First-principles data

Q: What does r2SCAN+rVV10 give for monoclinic Pt₃Bi₄ (C2/m)?
A: The lightness in the CIE L*a*b* color space is 85, the a* (CIELAB colour) is 0.00, the b* (CIELAB color) is 6 and the C*_ab is 6.

Q: What does DFT-r2SCAN give for rhombohedral Mg₃Pd₂Ga₇ (R3̄m)?
A: The lightness in the CIE L*a*b* color space is 87, the a* (CIELAB colour) is 1, the b* (CIELAB color) is 0.00 and the C*_ab is 1.

Q: What does DFT-r2SCAN give for Ca7Al3N2 (Cmmm)?
A: The lightness in the CIE L*a*b* color space is 67, the a* (CIELAB colour) is -3, the b* (CIELAB color) is -6 and the C*_ab is 6.

Task: estimate the DFT-r2SCAN result for orthorhombic Pd₆Ag₅Au (Cmmm).
Answer: lightness in the CIE L*a*b* color space 79, a* (CIELAB colour) 1, b* (CIELAB color) 5 and C*_ab 5

Q: What does r2SCAN+rVV10 give for monoclinic La₆Ge₂Se₃S (C2/m)?
A: The lightness in the CIE L*a*b* color space is 60, the a* (CIELAB colour) is 3, the b* (CIELAB color) is -1 and the C*_ab is 3.

Task: estimate the DFT-r2SCAN result for hexagonal DyCuPb (P6₃/mmc).
Answer: lightness in the CIE L*a*b* color space 75, a* (CIELAB colour) 6, b* (CIELAB color) 10 and C*_ab 11

Q: What does DFT-r2SCAN give for NiZr2N2 (I4/mmm)?
A: The lightness in the CIE L*a*b* color space is 66, the a* (CIELAB colour) is 0.00, the b* (CIELAB color) is 3 and the C*_ab is 3.

Q: What does DFT-r2SCAN give for tetragonal SrNi₄Ge₆ (I4̄2m)?
A: The lightness in the CIE L*a*b* color space is 80, the a* (CIELAB colour) is 0.00, the b* (CIELAB color) is 0.00 and the C*_ab is 1.

Q: What does DFT-r2SCAN give for SrMgCu2Ge2 (P-3m1)?
A: The lightness in the CIE L*a*b* color space is 64, the a* (CIELAB colour) is -1, the b* (CIELAB color) is -9 and the C*_ab is 10.

Task: estimate the DFT-r2SCAN result for orthorhombic NiAg₃Al₆ (Pnnm).
Answer: lightness in the CIE L*a*b* color space 85, a* (CIELAB colour) 0.00, b* (CIELAB color) -1 and C*_ab 1

Q: What does DFT-r2SCAN give for cubic Zr₄Cu₂C (Fd3̄m)?
A: The lightness in the CIE L*a*b* color space is 74, the a* (CIELAB colour) is 9, the b* (CIELAB color) is 2 and the C*_ab is 9.

Q: What does r2SCAN+rVV10 give for Sr6IrPd (C2/m)?
A: The lightness in the CIE L*a*b* color space is 78, the a* (CIELAB colour) is -4, the b* (CIELAB color) is 15 and the C*_ab is 15.

Q: What does DFT-r2SCAN give for monoclinic La₂PtAg (P2₁/m)?
A: The lightness in the CIE L*a*b* color space is 73, the a* (CIELAB colour) is 6, the b* (CIELAB color) is 8 and the C*_ab is 10.

Q: What does DFT-r2SCAN give for cubic BaPbO₃ (Pm3̄m)?
A: The lightness in the CIE L*a*b* color space is 46, the a* (CIELAB colour) is 0.00, the b* (CIELAB color) is 0.00 and the C*_ab is 0.00.

Task: estimate the DFT-r2SCAN result for cubic TaNiIrAl (F4̄3m).
Answer: lightness in the CIE L*a*b* color space 76, a* (CIELAB colour) 1, b* (CIELAB color) 11 and C*_ab 11

Q: What does DFT-r2SCAN give for tetragonal Ba₂Zn₄GeSi₃ (P4̄m2)?
A: The lightness in the CIE L*a*b* color space is 76, the a* (CIELAB colour) is -1, the b* (CIELAB color) is -5 and the C*_ab is 5.